Calculated properties

Calculations on the reactant complex of the gas-phase abstraction Nb((CH3)3CN)(N(CH3)2)3 + H → Nb(CH3C(CH2)(CH3)N)(N(CH3)2)3 + H2 (multiplicity: doublet) with PBE0-D3(BJ)//ωB97X-D3(BJ) (remark: not checked against measurements) yield a H_rel (298 K, separated reactants as zero) of -36.7 kJ/mol.
With harmonic transition-state theory on rev-vdW-DF2, we obtain for MoHOCl3* → MoOCl3* + H* on Mo(110) (remark: this method missed its lab check on barriers; only an estimate, as no saddle converged) a log10 of the forward rate constant in s⁻¹ at 200 °C of 9.1, a log10 of the forward rate constant in s⁻¹ at 300 °C of 9.8, a log10 of the forward rate constant in s⁻¹ at 400 °C of 10.4 and a log10 of the reverse rate constant in s⁻¹ at 300 °C, per site at unit coverages of 5.3.